rVV10 run on ordered WS1.4Se0.6 [Cm, #8] finished: heat of formation = -0.8 eV atom⁻¹
MACE-MPA-0 (machine-learned potential) run on Mg2Cd2Se3Te [C2, #5] finished: heat of formation = -0.9 eV atom⁻¹
rMS-RPBEl run on La3AuGa2 [P4/mmm, #123] (remark: doubtful: it includes the strain energy of another functional's geometry) finished: heat of formation = -0.7 eV atom⁻¹
DFT-PBEsol run on HfZrNb2Si2 [I4mm, #107] finished: heat of formation = -0.8 eV atom⁻¹
DFT-r2SCAN run on Fr2RbLuF6 [Fm-3m] finished: heat of formation = -3.5 eV atom⁻¹
r²SCAN+SOC run on MgPd8 [I4/mmm, #139] finished: heat of formation = -0.2 eV atom⁻¹
r²SCAN+D3(BJ) run on Cd3Hg2S4Te [Imm2, #44] finished: heat of formation = -0.6 eV atom⁻¹
DFT-HSE06 run on LiYS2 [I41/amd] finished: heat of formation = -2.0 eV atom⁻¹
DFT-r2SCAN run on Nb2CoPtGe2 [Pmc2_1, #26] finished: heat of formation = -0.5 eV atom⁻¹
r²SCAN+D3(BJ) run on Cd3Zn4Te7 [R3m, #160] (remark: doubtful: it includes the strain energy of another functional's geometry) finished: heat of formation = -0.5 eV atom⁻¹
DFT-PBEsol run on Sc2ZrCoCu2Al3 [Amm2] finished: heat of formation = -0.5 eV atom⁻¹
BEEF-vdW run on Cu3Ag3O2 [P1, #1] finished: heat of formation = -0.1 eV atom⁻¹
DFT-HSE06 run on HfSb2 [I4/mcm] (remark: doubtful: it includes the strain energy of another functional's geometry) finished: heat of formation = -0.5 eV atom⁻¹
SCAN run on Na5SbO5 [C2/m, #12] (remark: doubtful: it includes the strain energy of another functional's geometry) finished: heat of formation = -1.8 eV atom⁻¹
DFT-HSE06 run on Hf2S2TeSe [Imm2, #44] (remark: doubtful: it includes the strain energy of another functional's geometry) finished: heat of formation = -1.5 eV atom⁻¹
PET-OMAD-S (machine-learned potential) run on Sc2Hf3N4 [P-3m1, #164] finished: heat of formation = -1.9 eV atom⁻¹